DFT results

| Compound | Symmetry | Method | Result |
|---|---|---|---|
| ScSi | Pnma | r2SCAN | ωp 3.7 eV; rms Fermi velocity 0.46 ×10⁶ m/s; Fermi-level density of states g(EF) summed over spin 0.45 per eV per atom; λep 0.22; transport electron-phonon coupling constant 0.24; phonon energy at which the cumulative transport electron-phonon coupling reaches half its total 27 meV |
| tetragonal AsMnNa | P4/nmm | r2SCAN | enthalpy of formation -0.7 eV per atom |
| Cu3VTe2Se2 | Cmm2 | r2SCAN | Raman shift of the strongest line 198 1/cm; percentage contribution of the strongest mode to the total integrated Raman intensity 43; scattering efficiency per unit path length and solid angle of the strongest Raman peak 8900 ×10⁻⁹ per cm per sr; sum of the scattering efficiencies of all Raman lines 21000 ×10⁻⁹ per cm per sr; average electronic dielectric constant 9.00 |
| TaMnRuSn | F-43m | r2SCAN | static dielectric constant κ 59 |
| monoclinic O8Sn3Zn2 | C2/m | r2SCAN | highest LO frequency of the IR-active modes 669 1/cm |
| CeAgGe | P63mc | r2SCAN | linear strain along a (%) per 1% increase in volume 0.19; linear strain along c (%) per 1% increase in volume 0.62 |
| monoclinic Ag3KSe2 | C2/m | r2SCAN | high-frequency relative permittivity 8.07; ε_ionic 16.2; index of refraction (n) 2.84; birefringence Δn 0.296; optical reflectivity at photon energies below Eg 0.230; electronic dipole polarizability 24.3 Å³ per formula unit |
| In2Ti2O7 | C2/m | r2SCAN | average vibrational frequency of the indium atoms 168 1/cm; average vibrational frequency of the titanium atoms 368 1/cm; average vibrational frequency of the oxygen atoms 421 1/cm |